Computed values

LAK with a full core hole on r2SCAN geometries predicts that an O atom (neighbours Ga at 1.88 Å (which has 4 O), In at 2.18 Å (6 O), In at 2.26 Å (5 O), In at 2.29 Å (5 O); 2.72 Å from the defect) at an O vacancy (charge 0; the missing O was bonded to 2 In and 2 Zn; nearest metals Zn at 1.5 Å, Zn at 1.9 Å, In at 1.9 Å, In at 2.4 Å and Ga at 3.5 Å) in a-InGaZnO4 cooled at a rate of 270 × 10¹² K/s (broadening = 1 eV, energy calibrated to expt. ZnO peak) (remark: not checked against measurements; a learned potential made the glass) has a peak cross-section of the O K-edge absorption (1st of 2 peaks) of 1.02 Mb and a peak cross-section of the O K-edge absorption (2nd of 2 peaks) of 1.06 Mb.